{"formula": "a-InGaZnO₄ (cooling rate 270 K/ps)", "case": "O atom (bonded to 1 Ga and 3 Zn; to 1 Ga and 2 Zn without the defect; 3.05 Å from the defect) at interstitial H (charge +1; as a hydroxyl; nearest metals Zn at 2.3 Å, Zn at 2.4 Å, Ga at 2.5 Å, Ga at 2.8 Å and In at 3.2 Å)", "xc": "DFT (r2SCAN)", "remark": "not checked against measurements; a learned potential made the glass; without the cell's charged background, about 0.2 eV higher per unit of positive charge; with the core hole its sign may differ", "initial-state chemical shift of the O 1s binding energy from its mean in the defect-free film [eV]": 0.22, "initial-state O 1s core-level binding energy shift relative to the same atom in the defect-free structure [eV]": 0.47}